DFT results

The (10-10) surface of La3Pd6Zn2Al (No. 164) (9.8-Å-thick slab) was studied in PBEsol, where its surface energy equals 1.17 J m-2.
Within PBEsol, the (001) surface of AgTeF6 (No. 225) (8.6-Å-thick slab) is found to have a surface energy of 0.14 J m-2.
The (110) surface of NaAlSe2 (No. 122) (7.0-Å-thick slab) was studied in revTPSS (remark: doubtful: it includes the strain energy of another functional's geometry), where its surface energy equals 0.42 J m-2.
Within HSE06, the (100) surface of Ga5Al7 (No. 12) (19.7-Å-thick slab) (remark: doubtful: it includes the strain energy of another functional's geometry) is found to have a surface energy of 0.67 J m-2.
Within HSE06, the (100) surface of Nb2Ir2In (P4/mbm) (11.5 Å film) (remark: doubtful: it includes the strain energy of another functional's geometry) is found to have a surface energy of 2.47 J m-2.
Within PBEsol, the (001) surface of TaRh2 (No. 141) (17.9-Å-thick slab) is found to have a surface energy of 2.90 J m-2.
Within PET-MAD-S 1.6+D3(BJ) (machine-learned potential), the (11-20) surface of Mg2Cd3S3Se2 (R3m) (4.1 Å film) is found to have a surface energy of 0.51 J m-2.
The (100) surface of TiMo6 (No. 69) (4.7-Å-thick slab) was studied in EAM (force field), where its surface energy equals 2.34 J m-2.